| formula | system | functional | remark | result |
|---|---|---|---|---|
| PhEt adsorbed on Ru(10-11) | PhEt: ethylbenzene | RPBE//rev-vdW-DF2 | the same calculation in rev-vdW-DF2 missed its lab check | adsorbate binding energy (negative = attractive) -0.59 eV; formation energy ΔEf with respect to gaseous CH₄ and H₂ 7.89 eV |
| HfCl₄ adsorbed on the (0001) face of β-Si₃N₄ carrying 6.0 × 10¹⁴ cm⁻² OH and 6.0 × 10¹⁴ cm⁻² NH | coverage 0.67 × 10¹⁴ cm⁻², molecular state | RPA+rSE@PBEsol//r2SCAN+rVV10 | not checked against measurements; the surface is metastable, as it has a lower form; a bond of the surface opens | electronic adsorption energy ΔE_ads, exothermic negative -1.42 eV |
| AlMe2Cl adsorbed on hydroxylated monoclinic ZrO2(-111), with 4.5 bridging OH per nm² | coverage 0.75 × 10¹⁴ cm⁻², molecular state | ωB97M-V//r2SCAN+rVV10 | not checked against measurements; partly dissociated, with a bond stretched by over 18%; counts from the monomer, though the vapour can be largely dimers; a bond of the surface opens | electronic adsorption energy ΔE_ads, exothermic negative -2.93 eV |
| adsorbed RuO₄ on amorphous Al₂O₃ at an OH coverage of 7.2 groups per nm² | coverage 0.90 × 10¹⁴ cm⁻², molecular state | RPBE-D3//r2SCAN+rVV10 | not checked against measurements; one small patch, and a learned potential made the glass; the surface is metastable, as it has a lower form | electronic adsorption energy ΔE_ads, exothermic negative -0.76 eV |
| POCl₃ on clean Cu(111) | coverage 1.14 × 10¹⁴ cm⁻², molecular state | rev-vdW-DF2 | the same calculation in r2SCAN+rVV10 missed its lab check; at best metastable, as a reacted form is lower in r2SCAN+rVV10 | electronic adsorption energy ΔE_ads, exothermic negative -0.42 eV |
| B₂H₆ adsorbed on silanol-terminated α-cristobalite SiO₂(101), 4.9 single (non-geminal) silanols per nm² | coverage 0.61 × 10¹⁴ cm⁻², molecular state | ωB97M-V//r2SCAN+rVV10 | the same calculation in r2SCAN+rVV10 missed its lab check | electronic adsorption energy ΔE_ads, exothermic negative -0.30 eV |
| CF₂ adsorbed on the hydroxylated (110) surface of rutile SnO₂ carrying 4.7 terminal and 4.7 bridging OH per nm² | coverage 0.78 × 10¹⁴ cm⁻², molecular state | RPBE-D3//r2SCAN+rVV10 | not checked against measurements; depends on the slab's thickness; at best metastable, as a reacted form is lower in r2SCAN+rVV10; a bond of the surface opens | electronic adsorption energy ΔE_ads, exothermic negative -1.15 eV |
| N₂ adsorbed on a bare Cu₂O(111) slab | coverage 0.81 × 10¹⁴ cm⁻², molecular state | HSE06-D3//r2SCAN+rVV10 | distant slab atoms move, so it may depend on the cell's size; the surface is metastable, as it has a lower form | electronic adsorption energy ΔE_ads, exothermic negative -0.64 eV |